compound & space group & case & functional & remark & Seebeck coefficient (1e+18 cm⁻³ doping, 600 K) [μV K⁻¹] & Seebeck coefficient (1e+19 cm⁻³ doping, 600 K) [μV K⁻¹] & Seebeck coefficient (1e+20 cm⁻³ doping, 600 K) [μV K⁻¹] & Seebeck coefficient (1e+21 cm⁻³ doping, 600 K) [μV K⁻¹] \\
\hline
monoclinic barium magnesium antimonide Ba2Mg2Sb3 & C2/m & holes & r2SCAN + SOC & The undoped crystal's own electrons and holes change the coefficient by 10 μV/K or more up to 10¹⁸ per cm³ at 600 K and up to 10¹⁹ at 900 K, and the second set's often at heavier doping and lower temperature too. Those values hang on the gap, and on giving electrons and holes the same relaxation time. r2SCAN usually makes a gap too narrow. HSE06 gives these bands a gap of 0.68 eV & 240 & 355 & 169 & 11 \\
triclinic In2SiS3 & P-1 & holes & HSE06 + SOC & - & 527 & 330 & 142 & 34 \\